DFT results

Crystal & Space group & Theory & Formation energy [eV per atom] \\
\hline
HfTi₃C₂N₂ & #166 & DFT (PBEsol) & -1.41 \\